Computed values

monoclinic Li3AgPu2Se6 (space group C2/m) / r2SCAN shifted to the HSE06 gap / refractive index along the b axis at 589 nm: 2.24 / refractive index for 589 nm light polarised at an angle of 7° to the a-axis: 2.41 / index of refraction at 589 nm almost perpendicular to the ab-plane: 2.81
monoclinic Sr3CoRuO6 (space group C2/c) / HSE06 / calculated minimum direct band gap: 2.21 eV
tetragonal Zr5Nb2 (space group I4/mmm) / r2SCAN / average net Bader charge per Zr atom: 0.18 e / average net Bader charge per Nb atom: -0.43 e
monoclinic AlPSe3 (space group C2/m) / r2SCAN+rVV10 / aluminum electric field gradient (Vzz): 1.49 ×10²¹ V/m² / asymmetry parameter η of the Al EFG tensor: 0.16 / Al quadrupolar coupling constant CQ (absolute value): 5.30 MHz / Al NQR frequency ν_NQR (highest line): 1.58 MHz / phosphorus electric field gradient (Vzz): -8.57 ×10²¹ V/m² / asymmetry parameter η of the P EFG tensor: 0.03
monoclinic Ba12Pt5Au (space group C2/m) / r2SCAN+rVV10 / density of states at the Fermi energy including spin-orbit interaction: 0.55 per eV per atom
orthorhombic BaPd3Si (space group Imma) / r2SCAN / shear modulus μ: 27.0 GPa / elastic modulus (E): 74.0 GPa / Poisson ratio: 0.37 / mass per unit volume: 7.68 g cm⁻³ / B: 94.3 GPa / elastic anisotropy (universal index): 1.0
monoclinic MgNiSi2O6 (space group C2/c) / r2SCAN+U / n(Ni 3d) per atom summed over filled states: 8.2 / occupied Ni 3d band centre relative to the VBM: -2.05 eV / n(Si 3p) per atom summed over filled states: 0.9 / occupied Si 3p band centre relative to the VBM: -5.03 eV / n(O 2p) per atom summed over filled states: 5.2 / occupied O 2p band centre relative to the VBM: -3.26 eV
monoclinic Cs3RbV2O7 (space group C2/m) / r2SCAN / E_hull: 0.0 meV per atom / cohesive energy: 4.94 eV atom⁻¹ / mass per unit volume: 4.23 g cm⁻³
hexagonal Ca3Al5 (space group P63/mmc) / r2SCAN / mean Ca Bader volume: 15.7 Å3 / mean Al Bader volume: 28.1 Å3
tetragonal Ce3Ga4Cl (space group I4/mcm) / r2SCAN / Im ε_inter at ħω = 0.5 eV: 42 / Im ε_inter at ħω = 0.75 eV: 28 / Im ε_inter at ħω = 1 eV: 24 / Im ε_inter at ħω = 1.25 eV: 26 / Im ε_inter at ħω = 1.5 eV: 23 / Im ε_inter at ħω = 2 eV: 19
Pt6GaAl (space group P4/mmm) / r2SCAN / Fermi-level density of states: 0.68 per eV per atom
orthorhombic Y3FeO6 (space group Cmc21) / HSE06 / largest absolute integrated magnetization in any Fe atomic sphere: 3.77 μ_B / largest absolute integrated magnetization in any O atomic sphere: 0.18 μ_B
orthorhombic LaNi2Au (space group Pmma) / r2SCAN / n(La 5d) per atom summed over filled states: 2.4 / centroid of the occupied La 5d PDOS (EF = 0): -2.85 eV / n(La 4f) per atom summed over filled states: 0.2 / centroid of the occupied La 4f PDOS (EF = 0): -2.19 eV / n(Ni 3d) per atom summed over filled states: 8.9 / centroid of the occupied Ni 3d PDOS (EF = 0): -1.75 eV
K2Ag(CO3)2 (space group C2/m) / r2SCAN / hole effective mass along the b axis: 0.17 m0 / effective hole mass along a direction tilted 22° from the normal to the a–b plane: 48 m0
PdCu3Au4 (space group P4/mmm) / r2SCAN / mean interband ε″ (800–2500 nm): 22
monoclinic Na3La2CeS6 (space group C2/m) / r2SCAN+rVV10 / average net Bader charge per Na atom: 0.86 e / average net Bader charge per La atom: 1.91 e / average net Bader charge per Ce atom: 1.87 e / average net Bader charge per S atom: -1.38 e
tetragonal MgCd4S5 (space group I-4) / r2SCAN+rVV10 / bulk modulus B: 62 GPa
monoclinic ScZr2 (space group C2/c) / r2SCAN / colour parameter L*: 82 / CIELAB a*: 1 / b* value: 0.00 / CIELAB chroma C*: 1
Cu2HgSiSeS3 (space group Cm) / r2SCAN+SOC / valence-band spin splitting Δv: 4 meV / spin-splitting parameter α of the valence band: 0.16 eV Å / SOC-induced conduction-band spin splitting: 2 meV / conduction-band spin-splitting coefficient α: 0.23 eV Å
tetragonal TaNi9In2 (space group P4/mmm) / r2SCAN / In quadrupolar coupling constant CQ (absolute value): 10.4 MHz / In NQR frequency ν_NQR (highest line): 1.73 MHz
C12H14CuF3O2 (space group P-1) / r2SCAN+rVV10 / a-axis electron effective mass: 2.5 m0 / me* (17° from [001]): 12 m0
tetragonal K5Pr4Si4O16F (space group I-4) / r2SCAN shifted to the HSE06 gap / static index of refraction (electronic only): 1.73 / optical permittivity ε_opt: 3.00 / refractive index n (λ = 589 nm): 1.75 / long-wavelength birefringence: 0.011 / 589 nm birefringence: 0.011 / Abbe number Vd: 58
orthorhombic K2CoSiO4 (space group Pca21) / r2SCAN+U / energy offset ΔE to the next same-spin valence band: 0.00 eV
rhombohedral CsRb2TlCl6 (space group R-3) / HSE06 / calculated minimum direct band gap: 4.07 eV / calculated band gap with SOC: 3.91 eV / calculated minimum direct band gap with spin-orbit coupling: 4.06 eV
rhombohedral Sc4Zn3Sn (space group R-3m) / r2SCAN / calculated band gap with SOC: 0.00 eV
trigonal CoTeS (space group P3m1) / r2SCAN+rVV10 / 3d-projected local density of states at the Fermi level per eV per cobalt atom: 0.58 / 5s-projected local density of states at the Fermi level per eV per tellurium atom: 0.011 / 5p-projected local density of states at the Fermi level per eV per tellurium atom: 0.35 / 3p-projected local density of states at the Fermi level per eV per sulfur atom: 0.40
Ce6O5N (space group C2/m) / HSE06 / calculated electronic band gap: 0.00 eV
trigonal Rb2PbSnBi2 (space group P3m1) / r2SCAN+rVV10 / average net Bader charge per Rb atom: 0.72 e / average net Bader charge per Pb atom: -0.13 e / average net Bader charge per Sn atom: -0.09 e / average net Bader charge per Bi atom: -0.61 e
trigonal CaTiSeO6 (space group P-31c) / r2SCAN / minimum selenium–oxygen bond distance d_min: 1.80 angstrom / minimum titanium–oxygen bond distance d_min: 1.96 angstrom / minimum calcium–oxygen bond distance d_min: 2.38 angstrom
tetragonal Ca2Rh4PtSb3 (space group P-4m2) / r2SCAN / minimum rhodium–antimony bond distance d_min: 2.52 angstrom / minimum rhodium–platinum bond distance d_min: 2.62 angstrom / minimum calcium–rhodium bond distance d_min: 3.25 angstrom
orthorhombic SrLaCuSi3 (space group Fmmm) / r2SCAN / wavelength of the dip in reflectivity: 460 nm / reflectance at the dip minimum: 41 %
trigonal Ag5Bi2O6 (space group P-31m) / r2SCAN / total magnetic moment per atom: 0.03 Bohr magnetons per atom